PBEsol on HSE06 geometries predicts that a pair made of substitutional calcium on the gallium site and substitutional cadmium on the gallium site in α-gallium nitride (charge -1, spin 1/2, about Cs symmetry, nucleus: N with 2 Ga at 1.90 Å, 1 Cd at 2.18 Å and 1 Ca at 2.24 Å, with the most spin) has an isotropic ¹⁴N hfcc of 14.4 MHz, a ¹⁴N dipolar HFCC A<sub>dip</sub> (A∥ = A<sub>iso</sub> + 2A_dip) of 22.5 MHz, a C<sub>Q</sub>(¹⁴N) of 2.05 MHz and a spin-up minus spin-down electron count in the atom's Voronoi cell of 0.484 electrons. HSE06 gives substitutional vanadium on the boron site in zinc-blende boron nitride (charge +1, spin 1/2, about D2d symmetry, nucleus: N with 3 B at 1.55 to 1.57 Å and 1 V at 1.79 Å, 1.79 Å from the atom with the most spin, mean of 4 alike) an isotropic ¹⁴N hfcc of -4.28 MHz, a ¹⁴N dipolar HFCC A<sub>dip</sub> (A∥ = A<sub>iso</sub> + 2A_dip) of 1.04 MHz, a C<sub>Q</sub>(¹⁴N) of -1.27 MHz, an EFG asymmetry (V<sub>xx</sub> − V<sub>yy</sub>)/V<sub>zz</sub> of 0.44, a spin-up minus spin-down electron count in the atom's Voronoi cell of -0.001 electrons and a s contribution to the site's PAW-sphere spin magnetisation of -0.002 electrons. DD-PBE0 on HSE06 geometries predicts that N on O's site next to N on O's site in HfO2 (space group Pca21) (charge +1, spin 1/2, on the O site with 3 Hf at a mean 2.10 Å and the O site with 3 Hf at a mean 2.10 Å, about C1 symmetry, nucleus: N with 1 N at 1.37 Å and 2 Hf at 2.05 to 2.16 Å, part of the defect and with the most spin) (remark: the electron may be partly the host's own) has an isotropic ¹⁴N hfcc of 19.2 MHz, a ¹⁴N dipolar HFCC A<sub>dip</sub> (A∥ = A<sub>iso</sub> + 2A_dip) of 28.4 MHz, a C<sub>Q</sub>(¹⁴N) of -4.54 MHz and a spin-up minus spin-down electron count in the atom's Voronoi cell of 0.562 electrons. r2SCAN on HSE06 geometries gives a pair made of substitutional carbon on the silicon site and substitutional titanium on the silicon site in β-silicon nitride (charge +1, spin 1/2, about C1 symmetry, nucleus: N with 3 Si at 1.73 Å, 2.8 Å from the atom with the most spin) (remark: in a test radical the isotropic part was over 25% off the all-electron value) an isotropic ¹⁴N hfcc of 1.74 MHz and a ¹⁴N dipolar HFCC A<sub>dip</sub> (A∥ = A<sub>iso</sub> + 2A_dip) of 1.31 MHz.